First-principles data

1. CuPt-ordered GaP0.5As0.5, Vac_{P}⁰ center, 28-atom supercell: DFT (PBE) mean outward shift of the defect site's first shell of neighbours -0.167 Å, largest shift of a host atom 0.663 Å
2. ordered Ga0.5Al1.5O3 (space group R3), Al_{Ga}⁰ center, 40-atom supercell: DFT (PBE) mean outward shift of the defect site's first shell of neighbours -0.057 Å, largest shift of a host atom 0.072 Å
3. WMoN2 (space group P3m1), neutral Mo vacancy, under +1% of biaxial strain in the (0001) plane, 36-atom cell: DFT (PBE) mean outward shift of the defect site's first shell of neighbours 0.042 Å, largest shift of a host atom 0.155 Å
4. ordered In0.8Ga0.2As (space group Cm), Vac_{As}⁰ center (site 4 of 5), 30-atom supercell: DFT (r2SCAN) mean outward shift of the defect site's first shell of neighbours -0.302 Å, largest shift of a host atom 0.547 Å
5. NbMo2 intermetallic (space group P-3m1), Mo_{Nb}⁰ center, 27-atom supercell: DFT (r2SCAN) mean outward shift of the defect site's first shell of neighbours -0.020 Å, largest shift of a host atom 0.028 Å
6. Ga3PAs2 (space group P3m1), Vac_{Ga}⁰ center (next to 1 As and 3 P), in-plane biaxial strain of +0.5%, (0001) orientation (pseudocubic {111}), 24-atom simulation cell: DFT (PBE) mean outward shift of the defect site's first shell of neighbours -0.129 Å, largest shift of a host atom 0.298 Å
7. In3NAsSb (space group P3m1), neutral N vacancy, 24-atom cell: DFT (PBE) mean outward shift of the defect site's first shell of neighbours 0.041 Å, largest shift of a host atom 0.683 Å
8. Ge3SiO8 (space group Cmmm), neutral Si-on-Ge antisite (site 1 of 2), 24-atom cell: DFT (PBE) mean outward shift of the defect site's first shell of neighbours -0.068 Å, largest shift of a host atom 0.089 Å